Computed values

Calculations on Ag on Sr's site in BaSr5O6 in C2/m with the study of a defect in HSE06 (with r2SCAN's lattice and size correction) yield a HSE06 donor charge transition level below the conduction band minimum of 3.95 eV, a defect acceptor ionization energy EA − EV calculated with HSE06 of 1.08 eV and a HSE06 ionization energy of the deepest defect level, measured from the nearer band edge of 1.08 eV.